Simulation summary

clean monoclinic HfO2(-111) slab, F atom (bonded to Hf of the surface) of reacted TaF5 (split into F4Ta (on Hf and O) and F (on Hf)), coverage 0.76 per nm² / r2SCAN+rVV10 (remark: other products may be lower) / bond length between adsorbate F and surface Hf 1.91 Å / height relative to the topmost heavy atom of the surface before adsorption 0.7 Å